According to r2SCAN+rVV10, the reaction Ga-O + HF → Ga-F + H-O of one molecule with one Ga-O bond in a-InGaZnO$_4$ (at one 1.92 Å bond picked as typical, with the attacked Ga bonded to 5 O, and the leaving O to 1 Ga, 2 Zn and 1 In at angles of 102°, 105° and 109° to the bond, in the product) (remark: a learned potential made the glass; other bonds change too; the molecule falls apart with no barrier; the attacked bond doesn't fully break) has a Bader charge of the attacked Ga of 2.02 e, a Bader charge of the leaving O of -1.31 e, a Bader charge of the molecule's F of -0.80 e and a Bader charge of the transferred H of 0.66 e.